Calculated properties

Within r²SCAN ΔSCF on r²SCAN+rVV10 geometries, a surface Ru atom (bonded to O and 9 Ru, and to C of the adsorbate; 1.0 Å below the adsorbate-free surface's top heavy atom; one of 2 alike) beside intact adsorbed RuCpEt(CO)2 on Ru(0001), with a quarter layer of O in hcp hollows (2×2) (coverage 0.99 per nm²) (remark: its lab check passed, but had no case like this; at best metastable, as a reacted form is lower) is found to have a binding energy of the Ru 3d5/2 photoemission line (zero at the Fermi level, calibrated using one measured line) of 280.14 eV, a ΔE$_{B}$(Ru 3d5/2) relative to the substrate line of 0.14 eV, an initial-state Ru 3d5/2 chemical shift referenced to the substrate signal of 0.18 eV and a final-state term of ΔE$_{B}$(Ru 3d5/2) relative to the substrate peak of -0.04 eV.